ordered Mg0.75Zn0.25O (Pm-3m) / PBE / ΔH_f: -2.37 eV per atom
palladium nickel silicide PdNi3Si4 (Pm) / r²SCAN / ΔH_f: -0.46 eV per atom
bismuth tantalum selenide BiTaSe4 (Cm) / MACE-MPA-0 (machine-learned potential) (remark: doubtful: it includes the strain energy of another functional's geometry) / ΔH_f: -0.44 eV per atom
ScVAs2Br2 (Pm) / PBE+D3(BJ) / ΔH_f: -0.76 eV per atom
HfZrTi2O8 (P2) / r²SCAN (remark: doubtful: it includes the strain energy of another functional's geometry) / ΔH_f: -3.56 eV per atom
GaTeCl (Pnnm), sheet, 1 layer / PBE+D3(BJ) / ΔH_f: -0.67 eV per atom
molybdenum chromium silicide MoCrSi2 (P2_1) / PBEsol / ΔH_f: -0.36 eV per atom
gold indium tin antimonide Au2In2SnSb (Amm2) / r²SCAN / ΔH_f: -0.14 eV per atom